First-principles data

Task: estimate the WC result for Mg₃CdO₄ (P3m1, trigonal).
Answer: orientationally averaged effective hole mass (harmonic average) 1.058 m_0

Q: What does PBEsol give for Ca2GeSiN4 (I-4)?
A: The orientationally averaged effective hole mass (harmonic average) is 0.969 m_0, the Hill-averaged shear modulus G_H is 65.47 GPa, the Young's modulus (Voigt–Reuss–Hill average) is 168.4 GPa, the elastic constant C11 is 323.7 GPa and the elastic constant C12 is 74.24 GPa.

Task: estimate the r2SCAN result for Cu₂Ga₂TeS₃ (C2, monoclinic).
Answer: orientationally averaged effective hole mass (harmonic average) 0.345 m_0, max. Γ phonon freq. (computed cell) 336.0 1/cm and energy of mixing ΔE_mix (reference states: CuGaS₂ and CuGaTe₂, both in space group I4̄2d) 41.87 meV per atom

Task: estimate the r2SCAN result for BaCdSn₂Se₄ (C2/m, monoclinic).
Answer: orientationally averaged effective hole mass (harmonic average) 0.439 m_0

Task: estimate the r2SCAN result for SbTeSe (C2/m, monoclinic) (remark: doubtful: the gap is so narrow that the bands may be inverted).
Answer: orientationally averaged effective hole mass (harmonic average) 0.358 m_0

Q: What does r2SCAN+rVV10 give for TaRuBi (F-43m)?
A: The orientationally averaged effective hole mass (harmonic average) is 0.633 m_0.

Task: estimate the PBEsol result for KHI2 (R-3m).
Answer: orientationally averaged effective hole mass (harmonic average) 1.048 m_0, elastic constant C11 8.02 GPa, elastic constant C12 6.64 GPa, elastic constant C13 7.78 GPa and elastic constant C33 17.77 GPa

Task: estimate the BEEF-vdW result for Ca₂ScTaO₆ (I4/m, tetragonal) (remark: doubtful).
Answer: orientationally averaged effective hole mass (harmonic average) 0.850 m_0

Q: What does WC give for CsK2I3 (P-3m1)?
A: The orientationally averaged effective hole mass (harmonic average) is 1.108 m_0.

Q: What does r2SCAN give for RbScC2S2O4 (P-1)?
A: The orientationally averaged effective hole mass (harmonic average) is 1.694 m_0 and the max. Γ phonon freq. (computed cell) is 1460 1/cm.

Task: estimate the r2SCAN result for Li₃AgSn₂O₆ (P2₁, monoclinic) (remark: doubtful).
Answer: orientationally averaged effective hole mass (harmonic average) 4.330 m_0

Task: estimate the r2SCAN result for Sr₅Te₂S₂Se (C2/m, monoclinic).
Answer: orientationally averaged effective hole mass (harmonic average) 0.483 m_0, Hill-averaged shear modulus G_H 27.67 GPa, Young's modulus (Voigt–Reuss–Hill average) 68.05 GPa, max. Γ phonon freq. (computed cell) 200.8 1/cm, energy of mixing ΔE_mix (reference states: Sr₅S₄Se and Sr₅Te₄Se, both in space group C2/m) 33.47 meV per atom and isotropic Poisson ratio (VRH) 0.230

Task: estimate the mTASK result for K₂LiAgThO₄ (Cm, monoclinic) (remark: doubtful).
Answer: orientationally averaged effective hole mass (harmonic average) 4.448 m_0

Task: estimate the r2SCAN result for Pb₂Sn₃HgS₆ (Cm, monoclinic) (remark: doubtful).
Answer: orientationally averaged effective hole mass (harmonic average) 0.555 m_0

Q: What does mTASK give for MgCdZnTe3 (Cm)?
A: The orientationally averaged effective hole mass (harmonic average) is 0.389 m_0.

Task: estimate the HSE06 result for KNa₃S₂ (P4̄m2, tetragonal) (remark: doubtful).
Answer: orientationally averaged effective hole mass (harmonic average) 4.155 m_0

Q: What does TASK give for Mg8Te7O (P3m1) (remark: doubtful)?
A: The orientationally averaged effective hole mass (harmonic average) is 0.715 m_0.

Task: estimate the r2SCAN+D3(BJ)-ATM result for Sr₂HfPtO₆ (C2/m, monoclinic) (remark: doubtful).
Answer: orientationally averaged effective hole mass (harmonic average) 2.996 m_0

Task: estimate the vdW-DF-cx result for Hf₂ZrS₄Se₂ (P3m1, trigonal).
Answer: orientationally averaged effective hole mass (harmonic average) 0.289 m_0

Task: estimate the r2SCAN result for KLuRuH₆ (F4̄3m, cubic) (remark: doubtful).
Answer: orientationally averaged effective hole mass (harmonic average) 9.076 m_0

Task: estimate the rMS-RPBEl result for SrH₂PbO₂Br₂ (Cm, monoclinic).
Answer: orientationally averaged effective hole mass (harmonic average) 2.134 m_0

Q: What does PBEsol give for Mg₄ZnS₂Te₂Se (Cm, monoclinic)?
A: The orientationally averaged effective hole mass (harmonic average) is 0.630 m_0, the Hill-averaged shear modulus G_H is 16.43 GPa, the Young's modulus (Voigt–Reuss–Hill average) is 44.27 GPa, the max. Γ phonon freq. (computed cell) is 354.5 1/cm, the energy of mixing ΔE_mix (reference states: Mg₄ZnS₂Se₃ and Mg₄ZnS₂Te₃, both in space group Imm2) is -2.107 meV per atom and the isotropic Poisson ratio (VRH) is 0.347.

Q: What does mTASK give for Ga₄AlSb₅ (I4̄, tetragonal)?
A: The orientationally averaged effective hole mass (harmonic average) is 0.113 m_0.

Task: estimate the LDA result for B₅N₃PAs (Imm2, orthorhombic) (remark: doubtful).
Answer: orientationally averaged effective hole mass (harmonic average) 0.287 m_0

Q: What does r2SCAN give for MgCdHgZnTe₄ (Pm, monoclinic)?
A: The orientationally averaged effective hole mass (harmonic average) is 0.227 m_0, the max. Γ phonon freq. (computed cell) is 249.2 1/cm and the energy of mixing ΔE_mix (reference states: MgCd₂ZnTe₄ and MgHg₂ZnTe₄, both in space group Pmm2) is 0.426 meV per atom.

Q: What does r2SCAN give for Mg₃GeTe₄ (I4̄2m, tetragonal)?
A: The orientationally averaged effective hole mass (harmonic average) is 0.661 m_0.

Task: estimate the PBEsol result for Ca₃AlGa₂Si₂TaO₁₄ (C2, monoclinic) (remark: doubtful).
Answer: orientationally averaged effective hole mass (harmonic average) 3.376 m_0

Task: estimate the PBEsol+D3(BJ) result for MgCdO₂ (C2/c, monoclinic) (remark: doubtful).
Answer: orientationally averaged effective hole mass (harmonic average) 1.630 m_0

Q: What does SCAN give for BaB2PbO6 (R-3)?
A: The orientationally averaged effective hole mass (harmonic average) is 2.771 m_0.

Task: estimate the PBEsol result for Gd₃CsNa₂S₆ (C2/m, monoclinic).
Answer: orientationally averaged effective hole mass (harmonic average) 0.488 m_0, Hill-averaged shear modulus G_H 23.49 GPa, Young's modulus (Voigt–Reuss–Hill average) 59.89 GPa, maximum spin magnetic moment on a single atom 6.919 μ_B, isotropic Poisson ratio (VRH) 0.275 and longitudinal wave speed c_L in a polycrystal 4.066 km s⁻¹

Q: What does r2SCAN give for LuIrF6 (R-3) (remark: doubtful)?
A: The orientationally averaged effective hole mass (harmonic average) is 3.984 m_0.

Q: What does MN12-L give for Zr₃S₂Se₄ (R3, rhombohedral)?
A: The orientationally averaged effective hole mass (harmonic average) is 0.663 m_0.